compound & case & theory & remark & minimum Pt-Pt bond length between adsorbate and surface [angstrom] & minimum adsorbate–surface C–Pt distance [angstrom] & r$_{max}$(Pt–C), adsorbate-internal bonds [angstrom] & adsorbate C–O bond length [angstrom] \\
\hline
Pt(CH$_3$)$_2$(CO)$_2$ adsorbate on the Si-terminated (011) surface of PtSi (axis setting b < a < c) precovered with 17.7 Pt atoms per nm² & supercell area of 1.58 nm² & rev-vdW-DF2 & an adsorbed state may be short-lived; it may split as it lands & 2.79 & 1.97 & 2.13 & 1.18 \\